Computed values

CuCo<sub>3</sub>Hf<sub>4</sub> (Pmm2)
functional: DFT (r2SCAN)
Fermi-level DOS projected onto Hf 5d orbitals (per eV per Hf atom): 0.79
Fermi-level DOS projected onto Co 3d orbitals (per eV per Co atom): 0.40
Fermi-level DOS projected onto Cu 3d orbitals (per eV per Cu atom): 0.075

PuTlO (P4/nmm)
functional: DFT (r2SCAN)
calculated band gap: 0.0 eV

VCeSrO<sub>4</sub> (I4mm)
functional: r2SCAN+U
energy separation to the next valence band of the same spin: 0.24 eV

AuAgLa<sub>2</sub> (Pmc2<sub>1</sub>)
functional: DFT (r2SCAN)
remark: metallic, and in good metals electrons carry most of the heat
ratio of bulk modulus to shear modulus: 3.69
P-wave velocity V<sub>P</sub>: 3.13 km s⁻¹
transverse sound velocity: 1.40 km s⁻¹
average sound speed v<sub>avg</sub>: 1.58 km s⁻¹
θ<sub>D</sub>: 155 K
lower limit of lattice thermal conductivity: 0.36 W/(m K)